formula & symmetry & functional & result \\
\hline
Pt5Se4 & P21/c & r²SCAN & plasma frequency ω$_{p}$ 3.24 eV; v$_{F}$,rms 4.84 ×10⁵ m/s; product of resistivity and mean free path 24.8 ×10⁻¹⁶ Ω m²; ω$_{p}$,min 2.80 eV; maximum plasma energy ħω_p 3.48 eV; ρ$_{0λ}$ along the best axis 22.4 ×10⁻¹⁶ Ω m² \\
Zr2RhZn & P4/mmm & r²SCAN & plasma frequency ω$_{p}$ 4.74 eV; v$_{F}$,rms 4.74 ×10⁵ m/s; product of resistivity and mean free path 11.0 ×10⁻¹⁶ Ω m²; ω$_{p}$,min 4.44 eV; maximum plasma energy ħω_p 5.30 eV; ρ$_{0λ}$ along the best axis 8.84 ×10⁻¹⁶ Ω m² \\
Ni6Si5 & P21/m & r²SCAN & plasma frequency ω$_{p}$ 2.82 eV; v$_{F}$,rms 5.17 ×10⁵ m/s; product of resistivity and mean free path 34.0 ×10⁻¹⁶ Ω m²; ω$_{p}$,min 1.34 eV; maximum plasma energy ħω_p 4.37 eV; ρ$_{0λ}$ along the best axis 14.7 ×10⁻¹⁶ Ω m² \\
CeAsSe & Pnma & r²SCAN & plasma frequency ω$_{p}$ 0.98 eV; v$_{F}$,rms 1.64 ×10⁵ m/s; product of resistivity and mean free path 175 ×10⁻¹⁶ Ω m²; ω$_{p}$,min 0.12 eV; maximum plasma energy ħω_p 1.57 eV; ρ$_{0λ}$ along the best axis 94.8 ×10⁻¹⁶ Ω m² \\
As$_{4}$HfPd$_{4}$Ti$_{2}$ & Pm, No. 6 & r²SCAN & plasma frequency ω$_{p}$ 0.84 eV; v$_{F}$,rms 1.91 ×10⁵ m/s; product of resistivity and mean free path 148 ×10⁻¹⁶ Ω m²; ω$_{p}$,min 0.59 eV; maximum plasma energy ħω_p 1.00 eV; ρ$_{0λ}$ along the best axis 100 ×10⁻¹⁶ Ω m² \\
AgCaSnTe$_{3}$ & P2$_{1}$/m, No. 11 & r2SCAN+rVV10 & plasma frequency ω$_{p}$ 2.13 eV; v$_{F}$,rms 3.41 ×10⁵ m/s; product of resistivity and mean free path 39.9 ×10⁻¹⁶ Ω m²; ω$_{p}$,min 1.23 eV; maximum plasma energy ħω_p 3.15 eV; ρ$_{0λ}$ along the best axis 19.2 ×10⁻¹⁶ Ω m² \\
TiTaNi6 & P-6m2 & r²SCAN & plasma frequency ω$_{p}$ 3.09 eV; v$_{F}$,rms 3.21 ×10⁵ m/s; product of resistivity and mean free path 18.2 ×10⁻¹⁶ Ω m²; ω$_{p}$,min 2.47 eV; maximum plasma energy ħω_p 4.06 eV; ρ$_{0λ}$ along the best axis 9.31 ×10⁻¹⁶ Ω m² \\
B$_{2}$InY$_{2}$ & Cmmm, No. 65 & r²SCAN & plasma frequency ω$_{p}$ 4.64 eV; v$_{F}$,rms 5.39 ×10⁵ m/s; product of resistivity and mean free path 13.5 ×10⁻¹⁶ Ω m²; ω$_{p}$,min 2.46 eV; maximum plasma energy ħω_p 6.42 eV; ρ$_{0λ}$ along the best axis 7.28 ×10⁻¹⁶ Ω m² \\
Co$_{6}$Hf$_{3}$Si$_{2}$ & Im$\bar{3}$m, No. 229 & r²SCAN & plasma frequency ω$_{p}$ 2.00 eV; v$_{F}$,rms 1.67 ×10⁵ m/s; product of resistivity and mean free path 24.3 ×10⁻¹⁶ Ω m²; spin polarization of the current 33 % \\
Mg2Pd3In5 & Cmc21 & r²SCAN & plasma frequency ω$_{p}$ 4.97 eV; v$_{F}$,rms 7.41 ×10⁵ m/s; product of resistivity and mean free path 15.9 ×10⁻¹⁶ Ω m²; ω$_{p}$,min 3.74 eV; maximum plasma energy ħω_p 6.13 eV; ρ$_{0λ}$ along the best axis 11.4 ×10⁻¹⁶ Ω m² \\
F$_{6}$GaSr & R$\bar{3}$m, No. 166 & r²SCAN & plasma frequency ω$_{p}$ 1.13 eV; v$_{F}$,rms 1.02 ×10⁵ m/s; product of resistivity and mean free path 45.3 ×10⁻¹⁶ Ω m²; ω$_{p}$,min 0.32 eV; maximum plasma energy ħω_p 1.37 eV; ρ$_{0λ}$ along the best axis 31.4 ×10⁻¹⁶ Ω m² \\
Ga$_{3}$NbTi$_{4}$ & I4/mcm, No. 140 & r²SCAN & plasma frequency ω$_{p}$ 2.48 eV; v$_{F}$,rms 2.45 ×10⁵ m/s; product of resistivity and mean free path 23.0 ×10⁻¹⁶ Ω m²; ω$_{p}$,min 1.84 eV; maximum plasma energy ħω_p 3.42 eV; ρ$_{0λ}$ along the best axis 15.0 ×10⁻¹⁶ Ω m² \\
HfRhSi$_{2}$ & Pnma, No. 62 & r²SCAN & plasma frequency ω$_{p}$ 2.88 eV; v$_{F}$,rms 3.38 ×10⁵ m/s; product of resistivity and mean free path 21.9 ×10⁻¹⁶ Ω m²; ω$_{p}$,min 1.82 eV; maximum plasma energy ħω_p 3.90 eV; ρ$_{0λ}$ along the best axis 12.8 ×10⁻¹⁶ Ω m² \\
B$_{12}$GdRa & P4/mmm, No. 123 & r²SCAN & plasma frequency ω$_{p}$ 3.26 eV; v$_{F}$,rms 7.14 ×10⁵ m/s; product of resistivity and mean free path 34.2 ×10⁻¹⁶ Ω m²; ω$_{p}$,min 2.40 eV; maximum plasma energy ħω_p 3.62 eV; ρ$_{0λ}$ along the best axis 27.8 ×10⁻¹⁶ Ω m² \\
Au2Al & Pnma & r²SCAN & plasma frequency ω$_{p}$ 5.92 eV; v$_{F}$,rms 10.6 ×10⁵ m/s; product of resistivity and mean free path 15.4 ×10⁻¹⁶ Ω m²; ω$_{p}$,min 4.78 eV; maximum plasma energy ħω_p 6.74 eV; ρ$_{0λ}$ along the best axis 12.2 ×10⁻¹⁶ Ω m² \\
In$_{4}$PdSr & Cmcm, No. 63 & r²SCAN & plasma frequency ω$_{p}$ 4.97 eV; v$_{F}$,rms 8.12 ×10⁵ m/s; product of resistivity and mean free path 17.3 ×10⁻¹⁶ Ω m²; ω$_{p}$,min 4.17 eV; maximum plasma energy ħω_p 5.77 eV; ρ$_{0λ}$ along the best axis 13.1 ×10⁻¹⁶ Ω m² \\
CaAu8Sb3 & P1 & r²SCAN & plasma frequency ω$_{p}$ 2.99 eV; v$_{F}$,rms 4.46 ×10⁵ m/s; product of resistivity and mean free path 26.6 ×10⁻¹⁶ Ω m²; ω$_{p}$,min 2.86 eV; maximum plasma energy ħω_p 3.08 eV; ρ$_{0λ}$ along the best axis 25.5 ×10⁻¹⁶ Ω m² \\
In$_{2}$Rh$_{3}$Sc$_{2}$ & R$\bar{3}$m, No. 166 & r²SCAN & plasma frequency ω$_{p}$ 4.11 eV; v$_{F}$,rms 5.10 ×10⁵ m/s; product of resistivity and mean free path 16.3 ×10⁻¹⁶ Ω m²; ω$_{p}$,min 4.09 eV; maximum plasma energy ħω_p 4.12 eV; ρ$_{0λ}$ along the best axis 16.0 ×10⁻¹⁶ Ω m² \\
Bi$_{2}$NiRh & P$\bar{3}$m1, No. 164 & r²SCAN & plasma frequency ω$_{p}$ 6.05 eV; v$_{F}$,rms 6.92 ×10⁵ m/s; product of resistivity and mean free path 9.86 ×10⁻¹⁶ Ω m²; ω$_{p}$,min 4.98 eV; maximum plasma energy ħω_p 6.51 eV; ρ$_{0λ}$ along the best axis 8.52 ×10⁻¹⁶ Ω m² \\
Ba2CaPd4Bi3 & P-4m2 & r2SCAN+rVV10 & plasma frequency ω$_{p}$ 3.06 eV; v$_{F}$,rms 4.36 ×10⁵ m/s; product of resistivity and mean free path 24.3 ×10⁻¹⁶ Ω m²; ω$_{p}$,min 2.19 eV; maximum plasma energy ħω_p 3.41 eV; ρ$_{0λ}$ along the best axis 19.1 ×10⁻¹⁶ Ω m² \\
In$_{2}$La$_{3}$Rh$_{4}$ & C2/m, No. 12 & r²SCAN & plasma frequency ω$_{p}$ 3.29 eV; v$_{F}$,rms 3.98 ×10⁵ m/s; product of resistivity and mean free path 19.3 ×10⁻¹⁶ Ω m²; ω$_{p}$,min 2.37 eV; maximum plasma energy ħω_p 4.09 eV; ρ$_{0λ}$ along the best axis 13.4 ×10⁻¹⁶ Ω m² \\
Ga2Al5 & R-3m & r²SCAN & plasma frequency ω$_{p}$ 12.29 eV; v$_{F}$,rms 15.8 ×10⁵ m/s; product of resistivity and mean free path 5.32 ×10⁻¹⁶ Ω m²; ω$_{p}$,min 12.18 eV; maximum plasma energy ħω_p 12.49 eV; ρ$_{0λ}$ along the best axis 5.17 ×10⁻¹⁶ Ω m² \\
hafnium phosphide & R3m, No. 160 & r²SCAN & plasma frequency ω$_{p}$ 1.91 eV; v$_{F}$,rms 3.96 ×10⁵ m/s; product of resistivity and mean free path 55.1 ×10⁻¹⁶ Ω m²; ω$_{p}$,min 1.44 eV; maximum plasma energy ħω_p 2.11 eV; ρ$_{0λ}$ along the best axis 45.3 ×10⁻¹⁶ Ω m² \\
FeMn$_{4}$Zr$_{5}$ & P4/mmm, No. 123 & r²SCAN & plasma frequency ω$_{p}$ 4.73 eV; v$_{F}$,rms 4.11 ×10⁵ m/s; product of resistivity and mean free path 9.69 ×10⁻¹⁶ Ω m²; ω$_{p}$,min 3.63 eV; maximum plasma energy ħω_p 5.20 eV; ρ$_{0λ}$ along the best axis 7.93 ×10⁻¹⁶ Ω m² \\
CuNi$_{2}$Zn$_{4}$ & I4/mmm, No. 139 & r²SCAN & plasma frequency ω$_{p}$ 5.57 eV; v$_{F}$,rms 6.78 ×10⁵ m/s; product of resistivity and mean free path 11.4 ×10⁻¹⁶ Ω m²; ω$_{p}$,min 4.26 eV; maximum plasma energy ħω_p 6.12 eV; ρ$_{0λ}$ along the best axis 9.78 ×10⁻¹⁶ Ω m² \\
Pd$_{4}$PtTa & C2/m, No. 12 & r²SCAN & plasma frequency ω$_{p}$ 4.46 eV; v$_{F}$,rms 4.02 ×10⁵ m/s; product of resistivity and mean free path 11.0 ×10⁻¹⁶ Ω m²; ω$_{p}$,min 4.14 eV; maximum plasma energy ħω_p 4.87 eV; ρ$_{0λ}$ along the best axis 9.43 ×10⁻¹⁶ Ω m² \\
Ho$_{4}$Sb$_{3}$ & I$\bar{4}$3d, No. 220 & r2SCAN+rVV10 & plasma frequency ω$_{p}$ 2.40 eV; v$_{F}$,rms 2.53 ×10⁵ m/s; product of resistivity and mean free path 22.9 ×10⁻¹⁶ Ω m² \\
Ge$_{2}$LaMgPt$_{2}$ & P$\bar{3}$m1, No. 164 & r²SCAN & plasma frequency ω$_{p}$ 5.14 eV; v$_{F}$,rms 6.58 ×10⁵ m/s; product of resistivity and mean free path 12.8 ×10⁻¹⁶ Ω m²; ω$_{p}$,min 3.66 eV; maximum plasma energy ħω_p 5.73 eV; ρ$_{0λ}$ along the best axis 10.6 ×10⁻¹⁶ Ω m² \\
Ir$_{3}$NbV$_{2}$ & P4/mmm, No. 123 & r²SCAN & plasma frequency ω$_{p}$ 5.96 eV; v$_{F}$,rms 4.99 ×10⁵ m/s; product of resistivity and mean free path 7.71 ×10⁻¹⁶ Ω m²; ω$_{p}$,min 4.85 eV; maximum plasma energy ħω_p 6.44 eV; ρ$_{0λ}$ along the best axis 6.56 ×10⁻¹⁶ Ω m² \\
BaRuIrSi2 & I-4m2 & r²SCAN & plasma frequency ω$_{p}$ 3.61 eV; v$_{F}$,rms 5.54 ×10⁵ m/s; product of resistivity and mean free path 21.4 ×10⁻¹⁶ Ω m²; ω$_{p}$,min 3.12 eV; maximum plasma energy ħω_p 4.44 eV; ρ$_{0λ}$ along the best axis 13.8 ×10⁻¹⁶ Ω m² \\
GaLaSi & I4$_{1}$md, No. 109 & r²SCAN & plasma frequency ω$_{p}$ 2.35 eV; v$_{F}$,rms 4.18 ×10⁵ m/s; product of resistivity and mean free path 41.6 ×10⁻¹⁶ Ω m²; ω$_{p}$,min 2.26 eV; maximum plasma energy ħω_p 2.39 eV; ρ$_{0λ}$ along the best axis 39.2 ×10⁻¹⁶ Ω m² \\
Ca$_{2}$Pt$_{3}$Si$_{4}$Ta & P$\bar{4}$m2, No. 115 & r²SCAN & plasma frequency ω$_{p}$ 3.50 eV; v$_{F}$,rms 4.53 ×10⁵ m/s; product of resistivity and mean free path 21.0 ×10⁻¹⁶ Ω m²; ω$_{p}$,min 1.30 eV; maximum plasma energy ħω_p 4.19 eV; ρ$_{0λ}$ along the best axis 15.1 ×10⁻¹⁶ Ω m² \\